1. La₃Ga₃Al₈ (space group No. 71), Si_Ga defect (10-fold site), substitution level 1/9: GGA-PBEsol substitution energy 0.31 eV